Computed values

Compound	Space group	Theory	Result
C12H16Cl2O3S	P-1	r2SCAN+rVV10 shifted to the HSE06 gap	optical absorption edge at 1 μm⁻¹ (direct transitions only) 5.12 eV; theoretical blueshift of the absorption onset from the bandgap 0.08 eV; optical absorption edge at 10 μm⁻¹ (direct transitions only) 5.14 eV; direct absorption coefficient at 589 nm 0.00 per μm; limiting efficiency of a 0.5-micrometre-thick solar cell based on the direct absorption spectrum 0.0 %
AgGd2RbS4	Cmcm, #63	r2SCAN+rVV10	energy separation to the next valence band of the same spin 0.08 eV